Crystal & Space group & Case & Method & Remark & Result \\
\hline
tritantalum pentanitride (Ta$_{3}$N$_{5}$) & Cmcm & Pd$_{Ta}$, Wyckoff 4c, CN = 6 (N), d$_{avg}$ = 2.08 Å & hybrid DFT (HSE06) & a further charge may be stable & upper limit of the stable charge-state range 3 e \\
ordered inverse spinel Zn$_{2}$SnO$_{4}$ & P4$_{1}$22 & Er at the Sn position & hybrid DFT (HSE06) & not checked against measurements & upper limit of the stable charge-state range 1 e; lower limit of the stable charge states -1 e \\
ferroelectric lithium metatantalate & R3c & Br$_{O}$ & DD-RSH-CAM & a further charge may be stable; this method missed its lab check & upper limit of the stable charge-state range 5 e; lower limit of the stable charge states 0.00 e \\
cubic boron nitride & - & Pt$_{B}$ & hybrid DFT (HSE06) & - & upper limit of the stable charge-state range 2 e \\
ordered Ga$_{0.875}$Al$_{0.125}$As & F$\bar{4}$3m & Hf$_{Al}$, ordered phase of the alloy & DD-RSH-CAM & this method missed its lab check & upper limit of the stable charge-state range 1 e; lower limit of the stable charge states 0.00 e \\
Aurivillius-phase strontium bismuth tantalum oxide & Cmc2$_{1}$ & Fe$_{Ta}$ & r2SCAN with HSE06 band edges & a further charge may be stable; this method missed its lab check & upper limit of the stable charge-state range 0.00 e; lower limit of the stable charge states -3 e \\
2H-molybdenum(IV) selenide & P6$_{3}$/mmc & Li$_{Mo}$ & DD-RSH-CAM & - & upper limit of the stable charge-state range 0.00 e; lower limit of the stable charge states -2 e \\
ordered Mg$_{0.25}$Zn$_{0.75}$Se & P$\bar{4}$3m & Rh$_{Zn}$, ordered phase of the alloy & DD-RSH-CAM & a charge may not be stable & upper limit of the stable charge-state range 2 e \\
cubic scandium(III) oxide & Ia$\bar{3}$ & La$_{Sc}$, Wyckoff 8a site, 6-fold coordinated by O, mean neighbour distance 2.12 Å & hybrid DFT (HSE06) & the carriers may be the host's own; a charge may not be stable & upper limit of the stable charge-state range 2 e \\
As2Se3 & C2/m & Pd on As's site, on the 4i site with 3 Se neighbours at a mean 2.47 Å & DD-RSH-CAM & this method missed its lab check & upper limit of the stable charge-state range 1 e \\
alpha-molybdic oxide & Pnma & Br$_{O}$, Wyckoff 4c, CN = 1 (Mo), d$_{avg}$ = 1.67 Å & r2SCAN+rVV10 with HSE06 band edges & a lower state may be missing; a further charge may be stable; this method missed its lab check & upper limit of the stable charge-state range 1 e; lower limit of the stable charge states 0.00 e \\
2H-molybdenum(IV) telluride & P6$_{3}$/mmc & K$_{i}$ & r2SCAN+rVV10 with HSE06 band edges & a lower state may be missing & upper limit of the stable charge-state range 1 e; lower limit of the stable charge states 0.00 e \\
beta-Ga2O3 & C2/m & interstitial Fe & hybrid DFT (HSE06) & a lower state may be missing; a further charge may be stable; this method missed its lab check & upper limit of the stable charge-state range 3 e \\
luzonite Ga$_{0.75}$Al$_{0.25}$As & - & Si$_{Al}$, ordered phase of the alloy & r2SCAN with HSE06 band edges & this method missed its lab check & upper limit of the stable charge-state range 1 e; lower limit of the stable charge states 0.00 e \\
Pb2ZrTiO6 & R3m & Fe on Zr's site & hybrid DFT (HSE06) & a charge may not be stable; a further charge may be stable; this method missed its lab check & upper limit of the stable charge-state range 1 e \\
In3AlAs4 & P-43m & Sr on Al's site, an ordered alloy & hybrid DFT (HSE06) & a further charge may be stable; not checked against measurements & upper limit of the stable charge-state range 0.00 e; lower limit of the stable charge states -1 e \\
zinc-blende ZnS & F$\bar{4}$3m & Re$_{Zn}$ & DD-RSH-CAM & - & upper limit of the stable charge-state range 3 e; lower limit of the stable charge states -1 e \\
ordered GeSe$_{0.25}$S$_{0.75}$ & P$\bar{1}$ & Mo$_{Ge}$, ordered alloy, Wyckoff position 2i, coordinated by 3 S at an average distance of 2.44 Å & hybrid DFT (HSE06) & - & upper limit of the stable charge-state range 1 e \\
rhombohedral barium titanium oxide & - & Zr$_{Ba}$ & hybrid DFT (HSE06) & a further charge may be stable & upper limit of the stable charge-state range 2 e; lower limit of the stable charge states 0.00 e \\
alpha-germanium(II) selenide & - & Cd$_{Ge}$ & hybrid DFT (HSE06) & - & upper limit of the stable charge-state range 0.00 e \\
ordered In$_{0.5}$Al$_{0.5}$P & P$\bar{4}$m2 & Cr$_{In}$ & r2SCAN with HSE06 band edges & this method missed its lab check & upper limit of the stable charge-state range 1 e \\
ordered In$_{0.25}$Al$_{0.75}$P & P$\bar{4}$3m & Li$_{i}$, ordered phase of the alloy & r2SCAN with HSE06 band edges & a lower state may be missing & upper limit of the stable charge-state range 1 e; lower limit of the stable charge states 0.00 e \\
ferroelectric lithium metaniobate & R3c & Sc$_{Li}$ & hybrid DFT (HSE06) & a further charge may be stable & upper limit of the stable charge-state range 2 e; lower limit of the stable charge states 0.00 e \\
ordered Mg$_{0.125}$Zn$_{0.875}$Se & F$\bar{4}$3m & Pt$_{Mg}$, ordered phase of the alloy & r2SCAN with HSE06 band edges & a charge may not be stable & upper limit of the stable charge-state range 2 e; lower limit of the stable charge states -2 e \\